DFT results

Compound & Symmetry & Case & Method & Remark & Energy of formation [eV/atom] \\
\hline
orthorhombic PtSb4 & No. 68 & - & PET-OMat-S (machine-learned potential) & - & -0.08 \\
orthorhombic ordered Zr0.25Hf0.75O2 & No. 21 & - & PBE & - & -3.54 \\
NiAs-type SnCu & P63/mmc & - & PW91 & - & -0.02 \\
monoclinic Ga4Ni3 & No. 12 & - & WC & doubtful: it includes the strain energy of another functional's geometry & -0.27 \\
HfTiSi2O8 & I-4m2 & - & PBE & doubtful: it includes the strain energy of another functional's geometry & -2.88 \\
tetragonal Nb4Ta3N7 & No. 139 & I4/mmm order with 19% unlike pairs & PET-OMat-S (machine-learned potential) & - & -0.96 \\
orthorhombic VTi2HfO8 & No. 65 & - & LDA & - & -3.36 \\
orthorhombic Zr2YNaO6 & No. 38 & started as Amm2 & optB88-vdW & doubtful: it includes the strain energy of another functional's geometry & -3.45 \\
rhombohedral Cu3Co & No. 166 & - & AM05 & - & 0.08 \\
tetragonal In7Co2Dy & No. 139 & - & PBE & - & -0.13 \\
hexagonal WTiSi & No. 189 & - & r²SCAN & doubtful: it includes the strain energy of another functional's geometry & -0.48 \\
orthorhombic ordered Al0.5In0.5AuSb2 & No. 16 & - & PET-OMat-S (machine-learned potential) & - & 0.07 \\